monoclinic HfRe2S3Se2Te (space group Cm) / rev-vdW-DF2 / electron effective mass 1.34 mₑ
PbBeZnSe3 (space group P3m1) / r²SCAN / electron effective mass 0.58 mₑ
monoclinic C2As2F12N2Te4 (space group P2_1/c), pressurized to 3 GPa / DFT-LDA / electron effective mass 1.10 mₑ
monoclinic C28H10F8S4 (space group P2_1/c) / HSE06+D3 / electron effective mass 3.90 mₑ
monoclinic Mo3S4Se2 (space group Cm) / OFR2 (remark: doubtful) / electron effective mass 0.65 mₑ
rhombohedral ordered Mg0.25Hg0.25Cd0.5Te (space group R3m) / GGA-PBEsol / electron effective mass 0.04 mₑ
Pb3O4 (space group Pbam), +1% biaxial strain in the (001) plane, other dimensions held / HSE12s / electron effective mass 0.48 mₑ
MgSnSi2O6 (space group R-3), R3 order with 75% unlike pairs / r2SCAN+rVV10 / electron effective mass 1.14 mₑ
Li2LaSbTe3S (space group Pm) / r2SCAN+D3(BJ)+SOC (remark: doubtful) / electron effective mass 0.44 mₑ
rhombohedral LaInTeSe (space group R3m) / GGA-PBEsol / electron effective mass 0.69 mₑ
trigonal CdZn5Se4Te2 (space group P31m) / r²SCAN / electron effective mass 0.12 mₑ
trigonal Mg3Zn3S4Se2 (space group P3m1), [1-100] axis strained uniaxially by -1% / GGA-PBEsol / electron effective mass 0.18 mₑ
wurtzite AlP, -2.25% (0001) biaxial strain / GLLB-SC (remark: doubtful) / electron effective mass 0.39 mₑ
C23H12F3NO6S4 (space group P-1), at 2 GPa / HSE06+D3(BJ) (remark: doubtful: the cell isn't fully relaxed) / electron effective mass 4.10 mₑ
rhombohedral In4Al3As4P3 (space group R3m), pressurized to 1.5 GPa / GGA-PBEsol / electron effective mass 0.06 mₑ
monoclinic ordered Sr0.75Ca0.25HgO2 (space group Pm) / SG4 / electron effective mass 0.34 mₑ
monoclinic ordered NbReS3.5Te0.5 (space group Pm), [010] axis strained uniaxially by +1% / r2SCAN+rVV10 / electron effective mass 1.77 mₑ
monoclinic Sr2CaB2Se6 (space group C2/m) / DFT-LDA / electron effective mass 0.80 mₑ
γ-Ni2SiO4, +3% (001) biaxial strain / GGA-PBEsol / electron effective mass 1.06 mₑ
monoclinic AlNbO4 / AM05 (remark: doubtful) / electron effective mass 1.28 mₑ
monoclinic ordered GaTe0.25S0.75 (space group C2/m), P1 atomic arrangement with 50% mixed pairs / rev-vdW-DF2 / electron effective mass 0.20 mₑ
Sn4H6Cl10Ge4 (space group P-1) / mBJ / electron effective mass 2.25 mₑ
trigonal ScTlSe2O8 (space group P-3m1) / r²SCAN / electron effective mass 0.66 mₑ
trigonal ZrS2O6 (space group P-3m1) / r2SCAN+D3(BJ) (remark: doubtful) / electron effective mass 1.12 mₑ
triclinic Zn3P2O8 (space group P-1), [010] axis strained uniaxially by -0.75% / N12 / electron effective mass 0.46 mₑ
orthorhombic CdZnSnO4 (space group Pmma), uniaxial ε_[001] = -3%, ε⊥ = 0 / optB88-vdW / electron effective mass 0.17 mₑ
rhombohedral NiO (space group R-3m), [1-100] axis strained uniaxially by -0.75% / TM (remark: doubtful) / electron effective mass 0.98 mₑ
ZnGa2SSe3 (space group P1) / mBJ / electron effective mass 0.25 mₑ
monoclinic ordered Cu2ZnSi0.5Ge0.5S4 (space group C2), [010] axis strained uniaxially by +3% / GGA-PBEsol / electron effective mass 0.19 mₑ
tetragonal Cu2ScAlSe4 (space group I-42m) / N12 / electron effective mass 1.05 mₑ
orthorhombic CTe2 (space group Pbcn), +1.6% (001) biaxial strain / r2SCAN+D3(BJ) (remark: doubtful) / electron effective mass 0.79 mₑ
monoclinic ordered Cd2Ge0.5Si0.5O4 (space group P2/m) / HSE / electron effective mass 0.23 mₑ